TiCoP (Pnma) was studied in DFT (r2SCAN), where its formation energy from the elements equals -1.13 eV/atom.
a (303̄1)-oriented HfTi₃ surface (P6₃/mmc) was studied in r2SCAN+rVV10, where its work function equals 3.97 eV.
Within DFT (r2SCAN), a (110)-oriented Co₂AlSn surface (Fm3̄m) is found to have a specific surface energy of 1.44 J/m².
Sr₄As₂O (I4/mmm) was studied in r2SCAN+rVV10, where its formation energy from the elements equals -1.88 eV/atom.
La₄SeBr₅ (C2/m) was studied in DFT (r2SCAN), where its formation energy from the elements equals -2.01 eV/atom.
tetragonal BaC₂ was studied in DFT (r2SCAN), where its formation energy from the elements equals -0.09 eV/atom. As measured, it has a formation enthalpy of -74.9 kJ/mol (298.15 K).
a (001)-oriented HfCu surface (P4/nmm) was studied in RPBE (remark: on (001), next to Cu and Hf), where its RPBE energy of O₂ fragments coadsorbed on neighboring sites equals -6.57 eV.
Bi₄Cu₄Se₉ (Pnma) was studied in r2SCAN+rVV10, where its incompressibility equals 50 GPa.
CaRhIn (Pnma) was studied in r2SCAN+rVV10, where its incompressibility equals 81 GPa.
An interstitial H atom (Hᵢ) in RhSb₂ (P2₁/c) was studied in the study of a defect (r2SCAN, against HSE06's band edges), where its defect formation energy for a midgap Fermi level, minimized over the allowed atomic chemical potentials equals 1.37 eV.
MnIn₇As₈S₃₂ (I4̄) was studied in r2SCAN+rVV10, where its incompressibility equals 23 GPa.
Within the study of doping limits (r2SCAN+rVV10, against HSE06's band edges), Ga₅As₃Te₃ (Pmm2) is found to have an n-type doping limit below the conduction band minimum of 0.15 eV and a p-type dopability limit above the valence band edge of -0.79 eV.